Computed values

r²SCAN+rVV10 run on bare Ge(111), with adatoms and rest atoms (2×2), etch step COF2(g) → COF (on 1 Ge) + F (on 1 Ge) (COF2 breaking its C-F bond), 1.66 nm² cell (remark: its k-points omit Γ, so the gap may be too wide) finished: calculated initial thin-slab band gap including surface states = 0.59 eV
r²SCAN+rVV10 run on α-cristobalite SiO2(101) with 4.9 single silanols per nm², band of the bend of OH bonded to Si (mixed with the Si-O stretch of OH bonded to Si; motion of the slab's own bonds; one mode per cell) at the reacting site before the step O-H* + Hf(OEt)4 → O-Hf(OEt)3* + EtOH, 1.6 nm² cell (remark: not checked against measurements) finished: infrared intensity I_⊥ (per cell, field perpendicular to the surface plane) = 2.2 km/mol
r²SCAN-D4//ωB97X-D3(BJ) run on gas-phase oxygen atom transfer reaction IrH(PF3)3 + N2O → IrH(O)(PF3)3 + N2 (remark: the same calculation in ωB97M-V missed its lab check on activation energies; strong spin-orbit coupling is left out; a far lower saddle may exist) finished: activation enthalpy at 298 K relative to the separated reactants on the singlet surface = 132.9 kJ/mol
DFT (r2SCAN) run on amorphous InGaZnO_x (In/Ga/Zn molar ratio 1/4/1), O atom (bonded to 3 Ga; 2.69 Å from the defect) at an O vacancy holding one H (charge -1; as H on metal; the missing O was bonded to 1 In and 2 Ga; nearest metals In at 1.7 Å, Ga at 1.9 Å, Ga at 1.9 Å, Ga at 3.2 Å and Ga at 3.6 Å) (remark: not checked against measurements; a learned potential made the glass; metals trap two of the electrons, and in HSE06 such forms are almost never as stable as charge +1; without the cell's charged background, about 0.2 eV higher per unit of positive charge; with the core hole its sign may differ) finished: ΔE_B(O 1s, initial state) with respect to the pristine-film O average = 0.47 eV, O 1s binding energy shift in the initial-state approximation, relative to the same atom without the defect = 0.12 eV
hybrid DFT (HSE06) run on carbon (Fd-3m, No. 227), Be-Mg pair (Be(C)–Mg(C)), charge -1, spin 1/2, about Cs symmetry, nucleus: Mg with 1 Be at 1.91 Å and 8 C at 1.94 to 2.57 Å, part of the defect, 2.01 Å from the atom with the most spin (remark: the isotropic part lacks core polarization) finished: smallest-magnitude principal value of the ²⁵Mg hyperfine tensor = 4.09 MHz, principal value of A(²⁵Mg) with the second-largest magnitude = 14.9 MHz, ²⁵Mg HFC principal component A_ii (largest in magnitude) = 15.7 MHz
transition-state theory with Eckart tunneling on ωB97M-V//ωB97X-D3(BJ) run on homogeneous gas-phase silylation step InF3 + SiH2Cl2 → In(SiHCl2)F2 + HF (remark: not checked against measurements) finished: log10 rate constant (cm3 molecule-1 s-1, 100 °C, high-P limit) = -26.5, log10 rate constant (cm3 molecule-1 s-1, 200 °C, high-P limit) = -23.8, log10 rate constant (cm3 molecule-1 s-1, 300 °C, high-P limit) = -22.1, log10 rate constant (cm3 molecule-1 s-1, 400 °C, high-P limit) = -20.8
LAK on r²SCAN geometries run on a-InZnO (In:Zn = 1:5), O atom (bonded to 1 In and 3 Zn; 3.91 Å from the defect) at interstitial H (charge +1; as a hydroxyl; nearest metals Zn at 2.4 Å, Zn at 2.6 Å, Zn at 2.6 Å, Zn at 2.8 Å and Zn at 2.9 Å) (remark: such values missed their lab check; a learned potential made the glass; includes a lasting rearrangement of the glass) finished: electric quadrupole coupling constant C_Q of the O-17 nucleus = -2.11 MHz
PBEsol ΔSCF on HSE06 geometries run on monoclinic HfO2(001) on amorphous SiO2, Si atom (bonded to 3 O at 1.62 to 1.66 Å and 1 Si at 2.36 Å; 1.6 Å from the defect's centre; 2.9 Å into the amorphous SiO2 from the interface) at an O vacancy (charge 0; 2.0 Å into the amorphous SiO2 from the interface) in a stack (remark: atoms' shifts narrowly missed their lab check; one small model of the interface; the frozen core made Si's shifts 12% too large in test molecules) finished: ΔBE(Si 2p) vs. the interior mean of defect-free amorphous SiO2 = -1.39 eV, initial-state Si 2p CLS vs. the mean line of the defect-free a-SiO2 interior = -0.70 eV, Si 2p CLS, screening part (ref. mean line inside defect-free a-SiO2) = -0.69 eV
r²SCAN with HSE06 band edges run on α-quartz germanium dioxide, Se dopant on an O site (Se(O)) (remark: a charge may not be stable; the host's gap may be too narrow) finished: transition level ε(1+/2+) measured from the VBM = 1.42 eV, transition level ε(1+/2+) measured down from the CBM = 4.07 eV
RPBE on r²SCAN geometries run on Si(100)-(2×1), with one H on each dimer atom, one impact of a neutral 25 eV Xe atom, incident along the normal, on a line that passes 1.92 Å from Si 1.2 Å below the top and 0.14 Å from Si 2.5 Å below the top, slab at 0 K, at the moment of the greatest force on the projectile (remark: not checked against measurements; one trajectory, not a mean) finished: PE vs. resting slab + distant projectile = 8.63 eV
hybrid DFT (HSE06) run on α-alumina, C-vacancy pair (C(Al)–V(Al)), charge +1, spin 3/2, about C1 symmetry, nucleus: O with 4 Al at 1.87 to 2.01 Å, 10.32 Å from the atom with the most spin (remark: a state with opposed spins is lower; the ground state is unsure) finished: atomic p spin population ρ_p (PAW sphere) = 0.115 electrons
r²SCAN+rVV10 run on clean β-Si3N4(0001) slab, band of the symmetric Si-C stretch of CH3 bonded to Si (one mode per cell) at the reacting site after the step SiMe3(NMe2) → SiMe3* + NMe2*, 1.5 nm² cell (remark: such values missed their lab check in r2SCAN+rVV10; the product may have lower forms) finished: harmonic vibrational frequency = 690 1/cm
harmonic transition-state theory on optB88-vdW//rev-vdW-DF2 run on the reaction AlH(CH3)2* → AlH(CH3)* + CH3* on Al/Ir-terminated IrAl(110) precovered with 3.9 Al per nm², 1.02 nm² cell (remark: the same calculation in rev-vdW-DF2 missed its lab check on clean surfaces' barriers; an adsorbed state may be short-lived; the saddle is mainly another motion than the bond's breaking) finished: log10 of the reverse reaction rate per site in s⁻¹ at unit coverages and 300 °C = -3.7
HSE06 on r²SCAN+rVV10 geometries run on planar-constrained hexagonal h-Al0.75Sc0.25N with 4.17% of the cations replaced by Ca and 4.17% by Si, stress-free, one quasi-random Al32Sc12Si2Ca2N48 cell (remark: this method missed its lab check) finished: calculated bandgap energy (counting any defect levels) = 3.10 eV
r²SCAN on HSE06 geometries run on 4H-SiC (P63mc), vanadium (V, which isn't a vacancy) on Si's site next to a vacancy of Si, 4H polytype, charge -1, spin 1, on the hexagonal site of Si and the quasi-cubic site of Si, about Cs symmetry, nucleus: C with 1 V at 1.77 Å and 2 Si at 1.84 Å, 3.41 Å from the atom with the most spin finished: N↑ − N↓ in the atom's Voronoi cell = 0.047 electrons
r²SCAN+rVV10 run on Pd(111) whose terrace holds 1.0 Br atoms per nm², etch step *Pd + *Br → PdBr(g) (the Pd is an adatom, and takes Br from the terrace), 1.05 nm² cell (remark: not checked against measurements; a higher saddle may lie on the way; r2SCAN+rVV10's magnetism here may be an artefact) finished: reaction barrier = 0.14 eV, reverse barrier from the adsorbed products = 0.13 eV
r²SCAN on r²SCAN+rVV10 geometries run on hydroxylated monoclinic ZrO2(001), with 7.5 bridging OH per nm², surface O atom (bonded to 2 Zr, and to Ta of the adsorbate; 0.6 Å below the adsorbate-free surface's top heavy atom; one of 2 alike) beside the adsorbed product of the step O-H* + Ta(NtBu)(NEt2)3 → O-Ta(NtBu)(NEt2)2* + HNEt2, coverage 0.93 per nm² (remark: the product may have lower forms) finished: ground-state q_Bader(O) = -1.32 e, final-state Bader charge of O, including the core-hole charge = -0.82 e, CLS_max − CLS_min for O 1s over like atoms (initial state) = 0.16 eV
rev-vdW-DF2 run on bilayer of GaSe-type GaInSe2 (Se-In-Ga-Se from the bottom) on ZrSe2 in AbC AccA stacking, sites lettered from the bottom, anions in capitals, strained to a common lattice (remark: not checked against measurements) finished: electrostatic potential difference (vacuum above minus vacuum below) = 296.8 mV, interlayer C-mode frequency (rigid-layer approximation) = 14.1 1/cm, interlayer breathing frequency ω_LB in the rigid-layer model = 28.9 1/cm
LAK on r²SCAN geometries run on am-InGaZnO4, In atom (neighbours O at 2.04, 2.07, 2.12, 2.14 and 2.20 Å; nearest metal Ga at 3.15 Å; 3.76 Å from the defect) at an O vacancy holding one H (charge 0; as H on metal; the missing O was bonded to 1 In, 2 Ga and 1 Zn; nearest metals Ga at 1.8 Å, Zn at 2.1 Å, In at 2.3 Å, Ga at 2.4 Å and In at 3.3 Å) (remark: a learned potential made the glass; it may ionize in a larger cell; this form is never the stable one in HSE06) finished: atomic s spin population ρ_s in the PAW sphere = 0.003 electrons, p-electron spin moment of the atom within its PAW sphere = 0.002 electrons, d contribution to the atomic spin moment inside the PAW sphere = 0.000 electrons
DFT (r2SCAN) run on a-InGaO (In:Ga = 2:1), H atom (of a hydroxyl; nearest O at 0.986 and 2.37 Å; its O has In at 2.09 Å (which has 6 O), In at 2.32 Å (6 O), In at 2.39 Å (7 O)) at interstitial H (charge -1; as a hydroxyl; nearest metals In at 2.1 Å, In at 2.4 Å, In at 2.4 Å, In at 2.7 Å and In at 2.8 Å) (remark: such values missed their lab check, which had only other elements; a learned potential made the glass; the structure isn't a minimum in HSE06; it may ionize in a larger cell; metals trap two of the electrons, and in HSE06 such forms are almost never as stable as charge +1) finished: ²H NMR quadrupolar coupling parameter C_Q = 0.238 MHz, asymmetry parameter η of the electric field gradient tensor = 0.08
ωB97M-V//ωB97X-D3(BJ) run on gas-phase ligand exchange Cu(hfac)(cod) + AlH3 → CuH(cod) + AlH2(hfac), cod: 1,5-cyclooctadiene, hfac: hexafluoroacetylacetonate finished: Eckart tunneling coefficient of the highest-lying transition state at 100 °C = 1, Eckart tunneling coefficient of the highest-lying transition state at 200 °C = 1, Eckart tunneling coefficient of the highest-lying transition state at 300 °C = 1, Eckart tunneling coefficient of the highest-lying transition state at 400 °C = 1
RPBE run on Zn substituting for Rh at the Σ3 (111)[1-10] symmetric tilt grain boundary in CsCl-type RhAl, one solute atom per 0.61 nm² (remark: not checked against measurements; the fracture surfaces are metastable) finished: Rice-Wang embrittlement energy per solute atom, signed negative for embrittlers and positive for cohesion enhancers, solute not redistributed after cleavage = -0.76 eV
LAK ΔSCF on r²SCAN geometries run on a-InZnO (In:Zn = 1:2), O atom (of a hydroxyl; neighbours Zn at 1.99 Å (which has 3 O), In at 2.17 Å (6 O), In at 2.30 Å (6 O); H at 1.025 Å; 1.03 Å from the defect) at interstitial H (charge -1; as a hydroxyl; nearest metals Zn at 2.3 Å, Zn at 2.5 Å, In at 2.6 Å, In at 2.6 Å and In at 2.8 Å) (remark: a learned potential made the glass; it may ionize in a larger cell; metals trap two of the electrons, and in HSE06 such forms are almost never as stable as charge +1; includes a lasting rearrangement of the glass; without the cell's charged background, about 0.2 eV higher per unit of positive charge) finished: O 1s binding energy relative to the average for oxygen in the defect-free film = 1.28 eV
detailed balance with unit sticking on optB88-vdW//rev-vdW-DF2 run on AlH2(Me-amd) fragment at the Al/Ru-terminated RuAl (110) surface, Me-amd: N,N'-dimethylacetamidinate (remark: the same calculation in rev-vdW-DF2 missed its lab check on binding energies) finished: common logarithm of the desorption rate coefficient k_des in s⁻¹ at 200 °C = -22.8, common logarithm of the desorption rate coefficient k_des in s⁻¹ at 300 °C = -15.9, common logarithm of the desorption rate coefficient k_des in s⁻¹ at 400 °C = -11.0
ωB97X-D3(BJ) run on gas-phase ligand exchange Ti(N(CH3)2)2Cl2 + Zn(C2H5)2 → Ti(N(CH3)2)2(C2H5)Cl + Zn(C2H5)Cl finished: Ti-C distance (new bond, first product) = 2.08 Å, Ti–C Mayer bond order in the first product (new bond) = 1.08, Ti Hirshfeld charge (first product) = 0.47 e, length of the new zinc–chlorine bond in the second reaction product = 2.11 Å, second-product Mayer bond order for the newly created Zn–Cl bond = 1.02, net charge on Zn in the second product from Hirshfeld population analysis = 0.50 e
r²SCAN+rVV10 run on ruthenium (10-10) surface, bare before adsorption, with 26.2 × 10¹⁴ F atoms/cm² adsorbed, 0.92 nm² cell (remark: a rebuilt layer, which a real surface needn't reach; its electronic state is in doubt; r2SCAN+rVV10's magnetism here may be an artefact) finished: mean Bader charge on the unmodified surface, lifted Ru bonded to 6 added F = -0.04 e, average Bader atomic charge after the modification, for lifted surface Ru bonded to 6 of the added F = 2.04 e, bond length d_avg before modification (unbroken backbonds to Ru neighbors, lifted surface Ru coordinated to 6 added F) = 2.697 Å, bond length d_avg after modification (unbroken backbonds to Ru neighbors, lifted surface Ru coordinated to 6 added F) = 3.069 Å
optB88-vdW//rev-vdW-DF2 run on the reaction Cu(hfac)(cod)* → Cu(cod)* + hfac* on Al-terminated θ-CuAl2(001) precovered with 3.8 C2H5 per nm², 1.83 nm² cell, cod: 1,5-cyclooctadiene, hfac: hexafluoroacetylacetonate (remark: the same calculation in rev-vdW-DF2 missed its lab check on clean surfaces' barriers; the layer rearranges into a higher form than its reference, and a lower one may exist; an adsorbed state may be short-lived; it may split as it lands) finished: E_TS − E_IS, with the adsorbed reactant as initial state = 0.16 eV
r²SCAN+rVV10 run on a (001) superlattice of rock-salt MgO and ZnO, 2 and 2 cation planes in turn, stress-free, space group P4/nmm (remark: not checked against measurements) finished: average distance from Mg to its bonded neighbors = 2.105 Å, shortest bond distance involving magnesium = 2.089 Å, effective coordination number (ECoN) of Mg = 6, largest deviation of Mg from its ideal lattice site = 0.00 Å, average distance from Zn to its bonded neighbors = 2.120 Å, shortest bond distance involving zinc = 2.113 Å
rev-vdW-DF2 run on bare (111)-oriented aluminum surface, ordered monolayer of the thiol C12H23F3S (R-SH → RS* + ½ H2, R = 12,12,12-trifluorododecyl), 4.15 molecules per nm², 2 per cell finished: number of gauche defects in the chains = 0 per cell, average number of bonds to the surface = 2 per molecule, average adsorbate–substrate bond length d(S–Al) = 2.47 Å
HSE06 on r²SCAN geometries run on a-GaZnO (Ga:Zn = 5:1), Ga atom (bonded to 5 O; 2.82 Å from the defect) at interstitial H (charge -1; as H on metal; nearest metals Ga at 1.5 Å, Ga at 2.5 Å, Ga at 2.8 Å, Ga at 2.9 Å and Ga at 2.9 Å) (remark: such values missed their lab check; a learned potential made the glass; usually not the lowest form at this charge; includes a lasting rearrangement of the glass) finished: ⁷¹Ga quadrupole coupling C_Q (eQV_zz/h) = 14.2 MHz
ωB97M-V//r²SCAN+rVV10 run on F-covered monoclinic HfO2(-111), 18.3 F atoms/nm², etch step *HfF4 + *O + HF(g) + HF(g) → *HfF4-F + *O-H + HF(g) (HF splitting its H-F bond over HfF4 and O, with a second HF as the proton's relay), at a site where one Hf atom starts bonded to O at 1.96, O at 1.98, O at 2.22, F at 2.01, F at 2.05, F at 2.14, F at 2.34 Å, 1.31 nm² cell (remark: not checked against measurements; a better way to the gas may need less; the product is barely a minimum; the surface is metastable, as it has a lower form) finished: E_des of the gaseous product = 0.47 eV
DFT (r2SCAN) run on one oxygen atom introduced into the amorphous Ta50C25N25 structure, in one cell, at the most stable site, with nearby atoms Ta 1.99, Ta 2.01, Ta 2.21 Å away, without zero-point energy (remark: not checked against measurements; a most stable site has a host atom moved to another place, and a lower one may have been missed; a learned potential made the glass) finished: solution energy E_s per dissolved atom at the energetically preferred site, from O2 gas (spin S = 1) = -4.05 eV